Computed values

Compound	Space group	Theory	Result
Zn17MnZr	R3m	r2SCAN+SOC	orbital moments (spins along c, Mn) 0.009 μB; orbital moments (spins along a, Mn) 0.010 μB
IrRhNi2Co	P21/m	r2SCAN+SOC	orbital moments (spins along [1 0 0.03], Co) 0.070 μB; orbital moments (spins along [1 0 0.03], Rh) 0.057 μB; orbital moments (spins along [1 0 0.03], Ir) 0.049 μB; orbital moments (spins along b, Rh) 0.055 μB; orbital moments (spins along b, Ir) 0.055 μB
CoNiSe2	P-4m2	r2SCAN+SOC	orbital moments (spins along c, Ni) 0.006 μB; orbital moments (spins along b, Ni) 0.003 μB
AgMnZr6	I4/mmm	r2SCAN+SOC	orbital moments (spins along c, Mn) 0.004 μB; orbital moments (spins along [1 −1 0], Mn) -0.010 μB